First-principles data

TiWCN (P3m1, No. 156), (11-20) facet, 7.2 Å thick film
functional: DFT-PBEsol
remark: doubtful: it includes the strain energy of another functional's geometry
surface energy: 3.47 J/m²

Sn<sub>2</sub>CGe (R3m, No. 160), (11-20) facet, 3.9 Å thick film
functional: DFT-PBEsol
ionization potential: 4.60 eV

ScVSi<sub>2</sub> (Pmn2<sub>1</sub>, No. 31), (100) facet, 7.2 Å thick film
functional: DFT-HSE06
work function: 3.92 eV

BiSbSeTe<sub>2</sub> (R3m, No. 160), biaxially strained by +1.5% in the (0001) plane
functional: LDA (VWN)
remark: doubtful: the k-points may have missed a band edge, or a crossing of bands
theoretical widest gap near the Fermi level: 0.275 eV
theoretical gap between filled and empty levels: 0.275 eV

Sn<sub>4</sub>GeCSi<sub>10</sub> (Pm, No. 6)
functional: DFT-PBEsol
remark: doubtful: it includes the strain energy of another functional's geometry
energy of mixing from Sn2GeSi5 and Sn2CSi5 in the R3m structure: 2.534 meV/atom

ordered GaAs<sub>0.8</sub>Sb<sub>0.2</sub> (Imm2, No. 44), (010) facet, 10.2 Å thick film
functional: DFT-PBEsol
ionization potential: 4.62 eV

Ga3AsSb2 (I-4m2)
functional: PET-OMat-S+D3(BJ) (machine-learned potential)
volume: 26.8 Å³ per atom

WMo<sub>2</sub>Si<sub>6</sub> (Immm, No. 71), (001) facet, 9.6 Å thick film
functional: DFT-PBE
density of states within about 0.2 eV of the Fermi level: 0.498 states/eV per atom